Computed values

Calculations on MnFeCo3Ni3 (P4mm) with PET-OMat-S (machine-learned potential) yield an isotropic shear modulus μ (Hill approximation) of 79.51 GPa, a VRH-averaged elastic modulus E of 206.0 GPa, a single-crystal elastic constant C11 of 223.2 GPa, a single-crystal elastic constant C12 of 151.0 GPa, a single-crystal elastic constant C13 of 135.9 GPa and a single-crystal elastic constant C33 of 221.3 GPa.
With EAM (force field), we obtain for Co<sub>3</sub>Pt<sub>2</sub>Pd<sub>2</sub> (I4/mmm) (remark: doubtful: it relaxed to a cell whose proportions differ from the given one's by over 8%) an isotropic shear modulus μ (Hill approximation) of 57.65 GPa, a VRH-averaged elastic modulus E of 159.7 GPa, a single-crystal elastic constant C11 of 306.4 GPa, a single-crystal elastic constant C12 of 191.5 GPa, a single-crystal elastic constant C13 of 217.6 GPa and a single-crystal elastic constant C33 of 238.4 GPa.
Calculations on V<sub>2</sub>TaNbO<sub>8</sub> (C222) with SevenNet-0 (machine-learned potential) yield an isotropic shear modulus μ (Hill approximation) of 41.17 GPa, a VRH-averaged elastic modulus E of 113.2 GPa, a Poisson's ratio from the Hill-averaged bulk and shear moduli of 0.375, a longitudinal wave speed c<sub>L</sub> in a polycrystal of 6.170 km s⁻¹, a polycrystalline transverse sound velocity of 2.760 km s⁻¹ and a θ<sub>D</sub> from elastic constants of 395.3 K.
With PET-MAD-S 1.6 (machine-learned potential), we obtain for Hf2Nb2CN3 (R-3m) an isotropic shear modulus μ (Hill approximation) of 132.1 GPa, a VRH-averaged elastic modulus E of 334.6 GPa, a single-crystal elastic constant C11 of 402.4 GPa, a single-crystal elastic constant C12 of 140.0 GPa, a single-crystal elastic constant C13 of 168.7 GPa and a single-crystal elastic constant C33 of 391.0 GPa.